PBEsol on HSE06 geometries predicts that vanadium on the Ti site in anatase (TiO2) (charge +2, spin 1/2, about C1 symmetry, nucleus: Ti with 6 O at 1.88 to 2.23 Å, 2.23 Å from the atom with the most spin) (remark: not checked against measurements; a lower, rearranged state exists; the sign means little, as η is near 1) has a quadrupole coupling eQVzz/h of ⁴⁷Ti of 19.9 MHz.